First-principles data

We ran rSCAN on Li2PbNAs (P4/mmm, no. 123) (remark: doubtful; without LO-TO splitting) and found that its highest-frequency Γ mode without LO–TO splitting is 533 1/cm.

We ran GGA-PBEsol on RuNiGe2 (Pmc2_1, no. 26) (+2.4% isotropic strain within the (001) plane) and found that its DOS near EF (about ±0.2 eV) is 0.282 states/eV per atom, its total energy per atom referenced to zero strain is 12.09 meV/atom and its half-trace of the in-plane stress tensor (compression negative) is 5.825 GPa.

When a two-dimensional crystal of Sb2Te3 is calculated with HSE06@PBE, the calculated VBM–CBM gap is 1.04 eV.

We ran MACE-MPA-0 (machine-learned potential) on Bi2O2Se (I4/mmm, no. 139) (-1.6% isotropic strain within the (001) plane) and found that its total energy per atom referenced to zero strain is 5.681 meV/atom and its half-trace of the in-plane stress tensor (compression negative) is -3.011 GPa.

When Hf2TiCrN4 (P2/m, no. 10) (+0.5% isotropic strain within the (100) plane) is calculated with PET-OMat-S (machine-learned potential), the total energy per atom referenced to zero strain is 0.735 meV/atom and the half-trace of the in-plane stress tensor (compression negative) is 2.218 GPa.

We ran LDA (VWN) on ZrTe2 (Pa-3, no. 205) (remark: doubtful: it includes the strain energy of another functional's geometry) and found that its ΔE vs. 1T structure is 305.5 meV/atom.

We ran GGA-PBEsol on CsKAgInCl6 (I-4m2, no. 119) and found that its atomic volume is 27.5 A^3/atom.

As measured, CsPbBr3 (perovskite, Pnma) has a = 5.874 Å (on the paper's own axes). As measured, unstrained CsPbBr3 (orthorhombic, Pnma) has a density of 4.87 g/cm³ (300 K). When orthorhombic CsPbBr3 (-1.2% isotropic strain within the (001) plane) is calculated with GGA-PBEsol, the cell length a is 9.561 Å, the lattice parameter b is 4.488 Å, the c-axis lattice parameter is 16.83 Å, the mass density is 5.333 g/cc, the mean nearest-neighbor separation is 3.074 Å and the minimum first-shell distance around Br is 2.858 Å.

We ran GGA-PBE on wurtzite BN (+1% isotropic strain within the (0001) plane) and found that its total energy per atom referenced to zero strain is 3.738 meV/atom and its half-trace of the in-plane stress tensor (compression negative) is 9.997 GPa.

When GeSiO4 (Cmmm, no. 65) is calculated with PET-MAD-S 1.6 (machine-learned potential) (remark: without LO-TO splitting), the highest-frequency Γ mode without LO–TO splitting is 888 1/cm.

In experiments on In (face-centred tetragonal, I4/mmm) at ambient pressure, the density is 7.3 g/cm³ (293 K). When In (I4/mmm, no. 139) (at 4 GPa) is calculated with GGA-PBE, the mass density is 7.575 g/cc, the mean nearest-neighbor separation is 3.265 Å and the ΔV/V0 is -8.520 %.

We ran MACE-MPA-0 (machine-learned potential) on ZnAuInO4 (R3m, no. 160) and found that its lowest zone-centre optic mode frequency (negative when imaginary) is -122.7 1/cm.

We ran GGA-PBEsol on MgGeTi2O6 (R3, no. 146) (-1.5% isotropic strain within the (11-20) plane) and found that its hole effective mass mh* harmonically averaged over directions is 5.834 mₑ, its total energy per atom referenced to zero strain is 3.647 meV/atom and its half-trace of the in-plane stress tensor (compression negative) is -3.434 GPa.

When a two-dimensional crystal of SnS is calculated with revPBE, the hole effective mass mh* harmonically averaged over directions is 0.161 mₑ.

When Y5Si3C (P63/mcm) (+3.6% uniaxial strain along [1-100], other dimensions held) is calculated with GGA-PBE, the total energy per atom referenced to zero strain is 12.74 meV/atom and the uniaxial stress (tension positive) is 5.006 GPa.

When NaLiV2O6 (C2/c, no. 15) (+2% isotropic strain within the (001) plane) is calculated with GLLB-SC, the calculated direct band gap is 4.970 eV.

We ran PBE+U on Sr4VMo2O12 (P-1, no. 2) and found that its atomic volume is 12.9 A^3/atom.

We ran GGA-PBEsol on WMoP2As2 (Cm, no. 8) (-1% isotropic strain within the (100) plane) and found that its DOS near EF (about ±0.2 eV) is 0.178 states/eV per atom, its total energy per atom referenced to zero strain is 3.484 meV/atom and its half-trace of the in-plane stress tensor (compression negative) is -3.535 GPa.

We ran GGA-PBEsol on a two-dimensional crystal of SbAlSe2Te and found that its calculated VBM–CBM gap is 0.00 eV.

When NbO2 (I4_1/amd, no. 141) (-1.5% isotropic strain within the (110) plane) is calculated with GGA-PBEsol, the DOS near EF (about ±0.2 eV) is 0.238 states/eV per atom, the total energy per atom referenced to zero strain is 4.910 meV/atom and the half-trace of the in-plane stress tensor (compression negative) is -4.220 GPa.

We ran GGA-PBEsol on PbBi2ZrO6 (R32) and found that its hole effective mass mh* harmonically averaged over directions is 0.616 mₑ.

When HfWO5 (Pmn21) (at 16 GPa) is calculated with GGA-PBE, the atomic volume is 13.4 A^3/atom.

In experiments on Al2O3 (hR10, R-3c) at ambient pressure, the band gap is 8.7 eV (ceramic, >99% purity). When θ-Al2O3 (C2/m, no. 12) (at 2.5 GPa) is calculated with HSE06@PBE, the calculated direct band gap is 6.804 eV.

When Sc2BAl3N6 (Cm) is calculated with PBE0, the calculated direct band gap is 3.980 eV.

When CaCuO2 (P4/mmm, no. 123) is calculated with GGA-PBEsol, the atomic volume is 11.5 A^3/atom.

We ran revTPSS on AuSn8Sb (C222, no. 21) (+2.25% isotropic strain within the (001) plane) and found that its DOS near EF (about ±0.2 eV) is 0.486 states/eV per atom.

We ran vdW-DF-cx on BaS (P6_3/mmc, no. 194) (input structure: wurtzite (B4)) and found that its energy relative to the rock-salt phase is 192.0 meV/atom.

When ScInGaN3 (P-3m1) is calculated with PET-OMAD-S (machine-learned potential), the ΔEf is -0.67 eV atom⁻¹.

We ran GGA-PBEsol on CrTiSiN (R3m, no. 160) (-1% isotropic strain within the (0001) plane) and found that its cell length a is 2.872 Å, its c-axis lattice parameter is 18.86 Å, its mass density is 5.250 g/cc, its mean nearest-neighbor separation is 2.120 Å, its minimum first-shell distance around Cr is 1.925 Å and its maximum first-shell bond length around chromium is 1.925 Å.

When Cd5HgSTe5 (Cm) is calculated with GGA-PBEsol, the cell length a is 16.73 Å, the lattice parameter b is 4.516 Å, the c-axis lattice parameter is 10.74 Å, the mass density is 6.090 g/cc, the mean nearest-neighbor separation is 2.719 Å and the lattice angle β of the conventional cell is 105.6 °.

When SnSiC2 (P-6m2, no. 187) (at the lattice parameters of GeSiC2) is calculated with rev-vdW-DF2, the lowest zone-centre optic mode frequency (negative when imaginary) is -375.4 1/cm.

We ran rev-vdW-DF2 on TiW (P21/m) (+1.5% biaxial strain in the (001) plane) and found that its lowest zone-centre optic mode frequency (negative when imaginary) is 127.5 1/cm.